Calculated properties

| Crystal | Case | Method | Remark | Result |
|---|---|---|---|---|
| TaF3I2 + HI → TaF2I3 + HF (gas-phase protonolysis) | - | CCSD(T)//ωB97X-D3(BJ) | the same calculation in ωB97M-V missed its lab check on transition metals' reaction enthalpies | ΔrH(298 K) 31.4 kJ mol⁻¹ |
| gas-phase ligand exchange Ga(CH3)3 + Si(CH3)3(N(CH3)2) → Ga(N(CH3)2)(CH3)2 + Si(CH3)4 | - | CCSD(T)//ωB97X-D3(BJ) | not checked against measurements | ΔrH(298 K) -15.1 kJ mol⁻¹ |
| gas-phase protolysis TaH3Cp2 + PH3 → TaH3(PH2)Cp + CpH | - | PBE0-D3(BJ)//ωB97X-D3(BJ) | the same calculation in ωB97M-V missed its lab check on transition metals' reaction enthalpies | ΔrH(298 K) 206.0 kJ mol⁻¹ |
| gas-phase Co(acac)2 + CH3OH ⟶ Co(CH3O)(acac) + H(acac) | Hacac: acetylacetone (enol), acac: acetylacetonate | ωB97M-V//ωB97X-D3(BJ) | this method missed its lab check on transition metals' reaction enthalpies | ΔrH(298 K) 122.2 kJ mol⁻¹; Gibbs free energy of reaction at 100 °C and 1 bar 105.7 kJ mol⁻¹; Gibbs free energy of reaction at 200 °C and 1 bar 101.5 kJ mol⁻¹; Gibbs free energy of reaction at 300 °C and 1 bar 97.3 kJ mol⁻¹; Gibbs free energy of reaction at 400 °C and 1 bar 93.2 kJ mol⁻¹ |
| gas-phase reaction Hf(CH3)2Cp2 + Si(OH)3(Si(OH)3) → Hf(Si(OH)3)(CH3)Cp2 + Si(OH)3(CH3) | second reactant: a molecular model of an oxygen vacancy, which is an Si-Si bond; surface modeled: silica | PW6B95-D3(BJ)//ωB97X-D3(BJ) | not checked against measurements | ΔrH(298 K) -47.1 kJ mol⁻¹ |
| the gas-phase ligand exchange Ta(CH3O)5 + Al(CH3)3 → Ta(CH3O)4(CH3) + Al(CH3O)(CH3)2 | - | ωB97M-V//ωB97X-D3(BJ) | not checked against measurements | ΔrH(298 K) -1.9 kJ mol⁻¹; Gibbs free energy of reaction at 100 °C and 1 bar -5.2 kJ mol⁻¹; Gibbs free energy of reaction at 200 °C and 1 bar -6.4 kJ mol⁻¹; Gibbs free energy of reaction at 300 °C and 1 bar -7.8 kJ mol⁻¹; Gibbs free energy of reaction at 400 °C and 1 bar -9.2 kJ mol⁻¹ |
| HfFI3 + HF → HfF2I2 + HI (gas-phase protonolysis) | - | PBE0-D3(BJ)//ωB97X-D3(BJ) | the same calculation in ωB97M-V missed its lab check on transition metals' reaction enthalpies | ΔrH(298 K) -30.9 kJ mol⁻¹ |
| the gas-phase abstraction In(CH3)3 + F → In(CH2)(CH3)2 + HF | - | r2SCAN-D4//ωB97X-D3(BJ) | - | ΔrH(298 K) -153.7 kJ mol⁻¹ |
| gas-phase ligand exchange Co(Me-amd)2 + AlCl3 → Co(Me-amd)Cl + Al(Me-amd)Cl2 | Me-amd: N,N'-dimethylacetamidinate | PW6B95-D3(BJ)//ωB97X-D3(BJ) | not checked against measurements | ΔrH(298 K) -108.7 kJ mol⁻¹ |
| SiH2Cl2 + H2 → SiH3Cl + HCl (gas-phase protonolysis) | - | CCSD(T)//ωB97X-D3(BJ) | - | ΔrH(298 K) 80.0 kJ mol⁻¹ |
| ligand-exchange pathway from WOF4 + SiH2Cl2 to WH(O)F3 + SiHCl2F in the gas phase | - | ωB97M-V//ωB97X-D3(BJ) | not checked against measurements | ΔrH(298 K) -14.2 kJ mol⁻¹; Gibbs free energy of reaction at 100 °C and 1 bar -21.7 kJ mol⁻¹; Gibbs free energy of reaction at 200 °C and 1 bar -23.8 kJ mol⁻¹; Gibbs free energy of reaction at 300 °C and 1 bar -25.9 kJ mol⁻¹; Gibbs free energy of reaction at 400 °C and 1 bar -28.0 kJ mol⁻¹ |
| OsO4 + HI → OsO3(OH)I (addition, gas phase) | - | CCSD(T)//ωB97X-D3(BJ) | not checked against measurements | ΔrH(298 K) 33.2 kJ mol⁻¹ |
| Ni(CH3O)Cl + CH3OH → Ni(CH3O)2 + HCl (gas-phase protonolysis) | - | ωB97M-V//ωB97X-D3(BJ) | this method missed its lab check on transition metals' reaction enthalpies | ΔrH(298 K) 73.0 kJ mol⁻¹; Gibbs free energy of reaction at 100 °C and 1 bar 82.0 kJ mol⁻¹; Gibbs free energy of reaction at 200 °C and 1 bar 85.1 kJ mol⁻¹; Gibbs free energy of reaction at 300 °C and 1 bar 88.3 kJ mol⁻¹; Gibbs free energy of reaction at 400 °C and 1 bar 91.4 kJ mol⁻¹ |
| gas-phase abstraction Rh(EtCp)(chd) + CH3 → Rh(cyclo[C(CHCH3)CHCHCHCH])(chd) + CH4 | chd: 1,3-cyclohexadiene | PBE0-D3(BJ)//ωB97X-D3(BJ) | the same calculation in ωB97M-V missed its lab check on transition metals' reaction enthalpies | ΔrH(298 K) -71.7 kJ mol⁻¹ |
| homogeneous gas reaction in which RhH(PF3)3 oxidatively adds H2O to afford RhH2(OH)(PF3)3 | - | ωB97M-V//ωB97X-D3(BJ) | this method missed its lab check on transition metals' reaction enthalpies; a species has a lower, rearranged form | ΔrH(298 K) 49.9 kJ mol⁻¹; Gibbs free energy of reaction at 100 °C and 1 bar 109.9 kJ mol⁻¹; Gibbs free energy of reaction at 200 °C and 1 bar 126.1 kJ mol⁻¹; Gibbs free energy of reaction at 300 °C and 1 bar 142.1 kJ mol⁻¹; Gibbs free energy of reaction at 400 °C and 1 bar 158.0 kJ mol⁻¹ |
| TiH(CH3)Cl2 + H2 → TiH2(CH3)Cl + HCl (gas-phase protonolysis) | - | r2SCAN-D4//ωB97X-D3(BJ) | the same calculation in ωB97M-V missed its lab check on transition metals' reaction enthalpies | ΔrH(298 K) 207.9 kJ mol⁻¹ |
| ligand-exchange pathway from SnCl2 + SiF4 to SnClF + SiClF3 in the gas phase | - | ωB97M-V//ωB97X-D3(BJ) | not checked against measurements | ΔrH(298 K) 73.0 kJ mol⁻¹; Gibbs free energy of reaction at 100 °C and 1 bar 66.2 kJ mol⁻¹; Gibbs free energy of reaction at 200 °C and 1 bar 64.2 kJ mol⁻¹; Gibbs free energy of reaction at 300 °C and 1 bar 62.2 kJ mol⁻¹; Gibbs free energy of reaction at 400 °C and 1 bar 60.2 kJ mol⁻¹ |
| Br + SiH(CH3)3 → HBr + SiH(CH2)(CH3)2 (abstraction, gas phase) | - | ωB97M-V//ωB97X-D3(BJ) | - | ΔrH(298 K) 65.9 kJ mol⁻¹; Gibbs free energy of reaction at 100 °C and 1 bar 50.4 kJ mol⁻¹; Gibbs free energy of reaction at 200 °C and 1 bar 46.3 kJ mol⁻¹; Gibbs free energy of reaction at 300 °C and 1 bar 42.1 kJ mol⁻¹; Gibbs free energy of reaction at 400 °C and 1 bar 37.9 kJ mol⁻¹ |
| ligand-exchange pathway from W(CH3)F5 + Al(CH3)3 to W(CH3)2F4 + Al(CH3)2F in the gas phase | - | CCSD(T)//ωB97X-D3(BJ) | not checked against measurements | ΔrH(298 K) -88.4 kJ mol⁻¹ |
| HfI3 + SiCl3I abstraction channel of the gas-phase HfI4 + SiCl3 reaction | - | CCSD(T)//ωB97X-D3(BJ) | the same calculation in ωB97M-V missed its lab check on transition metals' reaction enthalpies; strong spin-orbit coupling is left out | ΔrH(298 K) 52.0 kJ mol⁻¹ |
| gas-phase protolysis SiH3N(CH3)2 + HN(CH3)2 → SiH2(N(CH3)2)2 + H2 | - | PBE0-D3(BJ)//ωB97X-D3(BJ) | - | ΔrH(298 K) -57.4 kJ mol⁻¹ |
| homogeneous gas reaction in which Ru(CO)4 oxidatively adds GeH4 to afford RuH(GeH3)(CO)4 | - | r2SCAN-D4//ωB97X-D3(BJ) | the same calculation in ωB97M-V missed its lab check on transition metals' reaction enthalpies | ΔrH(298 K) -143.9 kJ mol⁻¹ |
| PtClF(CO)2 + HF → PtF2(CO)2 + HCl (gas-phase protonolysis) | - | ωB97M-V//ωB97X-D3(BJ) | this method missed its lab check on transition metals' reaction enthalpies | ΔrH(298 K) 63.3 kJ mol⁻¹; Gibbs free energy of reaction at 100 °C and 1 bar 64.4 kJ mol⁻¹; Gibbs free energy of reaction at 200 °C and 1 bar 64.5 kJ mol⁻¹; Gibbs free energy of reaction at 300 °C and 1 bar 64.7 kJ mol⁻¹; Gibbs free energy of reaction at 400 °C and 1 bar 64.8 kJ mol⁻¹ |
| gas-phase abstraction Mo((CH3)3CN)2Cl2 + H → Mo(CH3C(CH2)(CH3)N)((CH3)3CN)Cl2 + H2 | - | r2SCAN-D4//ωB97X-D3(BJ) | the same calculation in ωB97M-V missed its lab check on transition metals' reaction enthalpies; a species has a lower, rearranged form | ΔrH(298 K) -21.3 kJ mol⁻¹ |